With DFT (r2SCAN), we obtain for Pb2ZnSn2Te5 (P4mm) a volume of 30.9 Å³ per atom. With SevenNet-l3i5 (machine-learned potential), we obtain for monoclinic As$_{2}$GaIn$_{2}$P (Cm) ((001) in-plane biaxial strain of -2%) a volume of 25.9 Å³ per atom. With rev-vdW-DF2, we obtain for 1T-cobalt ditelluride a density of 7.767 g/cm³, a mean distance to the nearest neighbour of 2.546 Å, a lattice constant a of 3.761 Å, a lattice constant c of 5.483 Å and a shortest distance from Co to another atom of 2.546 Å. In the lab, it shows a = 3.784, c = 5.403 Å (CdI2 type). In the lab, CoTe2 (marcasite, Pnnm) shows a density of 8 g/cm³ (from X-ray cell). Calculations on CoPdPAs (Pmm2) with WC yield a density of states within about 0.2 eV of the Fermi level of 0.560 states/eV per atom.